Computed values

Zr₈C₂N in C2/m
functional: r2SCAN meta-GGA
unscreened intraband plasma energy: 2.60 eV
unscreened plasma energy (minimum over polarisation directions): 2.28 eV
lowest plasmon energy: 16.60 eV
percentage of solar radiation absorbed by an opaque slab: 46 %
VLT (10 nm film): 28 %
spectral extent of optical hyperbolicity: 0.00 eV

C₁₈H₁₃AuFP in P1̄
functional: r2SCAN+SOC
SOC-induced valence-band spin splitting: 0.00 meV
VB spin-splitting coefficient α: 0.00 eV Å
energy separation of the spin-split conduction bands: 0.00 meV
conduction band spin splitting parameter αc: 0.00 eV Å

SrFeO₂Br in C2/m
functional: r2SCAN+U
EFG Vzz (Sr): -3.43 ×10²¹ V/m²
asymmetry parameter of the electric field gradient at Sr: 0.92
unsigned quadrupole coupling constant (QCC) of Sr: 25.3 MHz
highest nuclear quadrupole resonance frequency of strontium: 3.92 MHz
EFG Vzz (Fe): -6.70 ×10²¹ V/m²
asymmetry parameter of the electric field gradient at Fe: 0.64

Y₅Ir₄Ge₁₀ in P4/mbm
functional: r2SCAN meta-GGA
density of electronic states at εF: 0.35 per eV per atom

CaV₃O₇ in Pnma
functional: HSE06 hybrid DFT
calculated Eg: 3.89 eV

Sc6P2TeSe3 in C2/m
functional: r2SCAN meta-GGA
occupation n_5p per Te atom: 4.6
band center ε_5p − EF of occupied Te states: -4.40 eV
occupation n_4p per Se atom: 4.8
band center ε_4p − EF of occupied Se states: -4.78 eV

Ta₂GaB in P6₃/mmc
functional: r2SCAN meta-GGA
real part of the dielectric function at 633 nm: 5.4
imaginary permittivity ε″ at 633 nm: 18

Y₃Mg₃Ir₂Pt in P6̄2m
functional: r2SCAN meta-GGA
ratio of absorption cross-section to particle volume for a small sphere suspended in water at wavelengths of 400 to 700 nm: 16 μm²/μm³
ratio of absorption cross-section to particle volume for a small sphere suspended in water at wavelengths of 700 to 1350 nm: 4.4 μm²/μm³